DFT results

When a Ga dangling bond (two Sb and one O neighbours) near the interface of Al2O3 on Ga-terminated GaSb(001) (0.2 Å into the GaSb from interface 1, the upper cation-terminated (001) face of GaSb against Al2O3, total charge 0, reaction: Ga• + H2O → Ga-OH + H) is calculated with HSE (remark: one path at one site in one model; the released atom ends up bonded, not free; more than one step, with one saddle converged; not checked against measurements), the ΔETS vs. DB⁰ + H2O(g) is 0.81 eV. When In_Si in TiSi(210) (Si/Ti-terminated, site depth 3.4 Å) (axes b < c < a) is calculated with rev-vdW-DF2, the h_In above the clean-surface top atomic plane is -3.26 Å, the shift of In from its lattice site is 0.16 Å, the shortest d(In–Si) is 2.53 Å, the shortest d(In–Ti) is 2.63 Å, the partial charge on In from Bader analysis is -0.80 e and the max. host atom displacement is 0.24 Å. We ran HSE06 at r2SCAN's lattice on the B(C)–Ge(C) pair in diamond (carbon) (charge 0, C3v symmetry, atom: the defect's B, with 3 C and 1 Ge as neighbours) and found that its Einstein frequency along the stiffest axis (all other atoms fixed) is 1035 cm-1. We ran r²SCAN on AlN (wurtzite), B content 12.5% and La content 12.5% of cation sites (zero stress, single Al36B6La6N48 SQS, homogeneous polarization switching via the nonpolar h-BN-like phase) (remark: not checked against measurements) and found that its barrier height for polarization switching is 288.4 meV per formula unit, its total energy change on polarization reversal with the dopant configuration frozen is -26.6 meV per formula unit and its half the switched polarization along c is 128.1 μC/cm2. When Ta(CH3)Cl2* dissociation to Ta(CH3)Cl* + Cl* over ε-TaN(10-11) with N termination is calculated with harmonic transition-state theory on rev-vdW-DF2 (remark: this method missed its lab check on barriers), the 200 °C forward rate constant, log10(k/s⁻¹) is 9.9, the 300 °C forward rate constant, log10(k/s⁻¹) is 10.3, the 400 °C forward rate constant, log10(k/s⁻¹) is 10.6 and the lg(k_rev/s⁻¹) at 300 °C, site-normalised, unit coverages is 5.8. When an Al atom (bonded to 4 O at 1.79 to 1.94 Å and 1 Al at 2.46 Å; 1.5 Å from the defect's centre; 2.4 Å into the amorphous Al2O3 from the interface at the Ga face (0001) of Al0.25Ga0.75N) at an O vacancy (charge 0; 2.7 Å into the amorphous Al2O3 from the interface at the Ga face (0001) of Al0.25Ga0.75N) in a stack of Al0.25Ga0.75N(0001) with an overlayer of Al2O3 is calculated with r2SCAN ΔSCF on HSE06 geometries (remark: atoms' shifts narrowly missed their lab check; one small model of the interface; the glass has partly ordered; atoms move off their sites; the frozen core made Al's shifts 12% off in test molecules; includes this model's interface dipole), the Al 2p core-level shift relative to the mean binding energy inside defect-free Al0.25Ga0.75N is -0.13 eV. We ran RPBE//rev-vdW-DF2 on SiBr2(ads) → SiBr(ads) + Br(ads) on HfSi(210) (Si termination, b < c < a setting) and found that its activation energy from the adsorbed reactant is 0.11 eV and its transition-state energy referenced to the vapour-phase reactant is -1.75 eV. When GaN (wurtzite), Ca content 16.7% and Ti content 16.7% of cation sites ((0001) film, 0% biaxial strain, one Ga32Ca8Ti8N48 SQS, lowest-barrier unconstrained switching path found, 48 f.u.) is calculated with r2SCAN+rVV10 (remark: not checked against measurements), the barrier height for polarization switching is 72.6 meV per formula unit. We ran r2SCAN+rVV10 on rescaled rev-vdW-DF2 geometries on the Si/Ti-terminated (131) surface of C54-structured TiSi2 containing one Br-on-Si point defect at a depth of 2.8 Å (a < b < c setting) (remark: the same calculation in rev-vdW-DF2 missed its lab check on pure metals) and found that its ΔE for host + HBr(g) → host with Br replacing one Si + ½ H2(g) + Si(s) is 1.98 eV and its segregation energy relative to the equivalent site 4.6 Å below the surface (negative if this site is favored) is 0.10 eV. When the Sc(Hf)–Ta(Hf) pair in m-hafnia (charge -1, spin 1/2, about C1 symmetry, nucleus: Hf with 7 O at 2.01 to 2.27 Å, 4.01 Å from the atom with the most spin) is calculated with HSE (remark: hardly checked against measurements for such a metal; the isotropic part lacks core polarization), the isotropic component of the ¹⁷⁷Hf hyperfine tensor is 5.16 MHz and the ¹⁷⁷Hf dipolar HFC A_dip (A∥ = A_iso + 2A_dip) is 0.33 MHz. When a C atom (bonded to H and 2 C, and to 3 Mo of the surface; one of 2 alike) of intact adsorbed NiCp2 on pristine Mo(110) (coverage 0.89 × 10¹⁴ cm⁻²) is calculated with r2SCAN ΔSCF on r2SCAN+rVV10 geometries (remark: not checked against measurements; partly dissociated, with a bond stretched by over 18%; at best metastable, as a reacted form is lower), the EB(C 1s) + Φ(adsorbate-free surface) − EB(C 1s of C bonded to 4 H in gas-phase CH4) is -1.76 eV, the C 1s binding-energy shift excluding final-state relaxation, with the pre-adsorption surface work function added (reference: C bonded to 4 H in gas-phase CH4) is 2.60 eV and the final-state (FS) term of the C 1s CLS (ref. C bound to 4 H in CH4 gas, adsorbate-free surface WF added) is -4.36 eV. When Ir(acac)(CO)2* = Ir(acac)(CO)* + CO* on Al-covered Ir(111), 11.2 Al per nm² (1.61 nm² cell, acac: acetylacetonate) is calculated with rev-vdW-DF2 (remark: the surface itself rearranges; the search may have missed a lower arrangement of the layer; a lower path, on which other bonds change too, may exist; DFT didn't follow the whole path), the breaking Ir-C bond distance at the TS is 1.91 Å, the ν‡ (magnitude of the imaginary frequency, fixed slab) is 94 cm-1, the net Bader charge of the adsorbate at the transition state is -3.33 e and the zero-point energy contribution to the forward activation barrier is 0.00 eV.